DFT results

With HSE06 on r2SCAN geometries, we obtain for a Zn atom (bonded to 4 O; 3.59 Å from the defect) at interstitial H (charge -1; as H on metal; nearest metals Zn at 1.7 Å, Zn at 1.7 Å, Zn at 2.2 Å, Zn at 2.8 Å and Zn at 3.4 Å) in amorphous Ga-Zn oxide (Ga:Zn = 1:5) (remark: such values missed their lab check; a learned potential made the glass; usually not the lowest form at this charge; the sign means little, as η is near 1) a QCC C_Q for Zn-67 of -7.4 MHz. With r2SCAN-D4//ωB97X-D3(BJ), we obtain for the gas-phase ion-pair formation e⁻ + SnCl2(NMe2)2 → SnCl2(NMe2)⁻ + NMe2⁺ (rearranged) + e⁻ (remark: not checked against measurements) a thermodynamic threshold energy at 0 K of 4.82 eV.